Computed values

1. Ir2InSi2 (I4/mmm, No. 139): r²SCAN avg. Bader charge (Ir) -2.24 e, avg. Bader charge (In) 0.73 e, avg. Bader charge (Si) 1.87 e
2. Ca2Pd5Cu2Ge (P4/mbm): r²SCAN avg. Bader charge (Ca) 1.38 e, avg. Bader charge (Pd) -0.55 e, avg. Bader charge (Cu) -0.08 e, avg. Bader charge (Ge) 0.12 e
3. clinohedrite (CaZnSiO4·H2O): r²SCAN avg. Bader charge (Ca) 1.64 e, avg. Bader charge (Zn) 1.35 e, avg. Bader charge (H) 0.63 e, avg. Bader charge (Si) 3.30 e, avg. Bader charge (O) -1.51 e
4. orthorhombic Y2TiO5 (Pnma): r²SCAN avg. Bader charge (Y) 2.26 e, avg. Bader charge (Ti) 2.28 e, avg. Bader charge (O) -1.36 e
5. Sc2CoZn (P4/mmm, No. 123): r²SCAN avg. Bader charge (Sc) 1.44 e, avg. Bader charge (Co) -1.63 e, avg. Bader charge (Zn) -1.25 e
6. La2NiCuC (P4/mmm, No. 123): r²SCAN avg. Bader charge (La) 1.41 e, avg. Bader charge (Ni) -0.26 e, avg. Bader charge (Cu) -1.11 e, avg. Bader charge (C) -1.45 e
7. WCoRu2 (P4/mmm, No. 123): r²SCAN avg. Bader charge (W) 0.87 e, avg. Bader charge (Co) -0.07 e, avg. Bader charge (Ru) -0.40 e
8. UNi2B2C (I4/mmm, No. 139): r²SCAN avg. Bader charge (U) 1.81 e, avg. Bader charge (Ni) -0.14 e, avg. Bader charge (B) 0.42 e, avg. Bader charge (C) -2.38 e
9. LaEu2Pt3Pb3 (Amm2): r²SCAN avg. Bader charge (La) 1.54 e, avg. Bader charge (Eu) 1.34 e, avg. Bader charge (Pt) -1.34 e, avg. Bader charge (Pb) -0.06 e
10. Li2Pt(OH)6 (P21/c, No. 14): r²SCAN avg. Bader charge (Li) 0.90 e, avg. Bader charge (Pt) 1.67 e, avg. Bader charge (O) -1.18 e, avg. Bader charge (H) 0.60 e
11. Ag2SbTe3 (Immm, No. 71): r²SCAN+rVV10 avg. Bader charge (Ag) 0.20 e, avg. Bader charge (Sb) 0.54 e, avg. Bader charge (Te) -0.32 e
12. LuTi2Ga4 (I4/mmm): r²SCAN avg. Bader charge (Lu) 1.54 e, avg. Bader charge (Ti) 1.05 e, avg. Bader charge (Ga) -0.91 e